a (0 0 1)-oriented cubic RhAsS surface (space group P213, no. 198) (thickness t = 11.5 Å) was studied in GGA-PBEsol, where its calculated smallest valence-to-conduction band gap at the same k-point equals 0.273 eV.